According to r²SCAN+rVV10, Rh(111) with adsorbed XeF2 and no other surface species or termination layer (coverage 1.01 per nm², reacted: split into Xe (on Rh) and 2 × F (on Rh), 2 Xe-F bonds opened) has a shortest bond from adsorbate Xe to surface Rh of 2.94 Å and a shortest bond from adsorbate F to surface Rh of 2.21 Å.